Calculations on [La(C3H2O4)2(H2O)7]− in water (tricapped trigonal prismatic, singlet, ligand bound by 2 carboxyl O; ligand, in any protonation state: malonate) with ωB97M-V/SMD//B3LYP-D4 with no outer waters yield a lowest Wiberg bond order from La to the ligand's carboxyl O of 0.31, a highest Wiberg bond order from La to the ligand's carboxyl O of 0.33, a lowest Wiberg bond order from La to water of 0.21 and a highest Wiberg bond order from La to water of 0.25.